{"compound": "scandium trialuminide", "space_group": "Pm-3m", "system": "random substitution of aluminum by magnesium, 12.0 per 100 lattice sites, or 16% of the Al sites", "method": "GGA-PBEsol", "minimum Mg–Mg nearest-neighbor distance [Å]": 2.92, "shortest Mg–Sc distance [Å]": 2.87, "shortest Mg–Al distance [Å]": 2.87, "minimum Sc–Sc nearest-neighbor distance [Å]": 3.95, "shortest Sc–Al distance [Å]": 2.81, "minimum Al–Al nearest-neighbor distance [Å]": 2.84}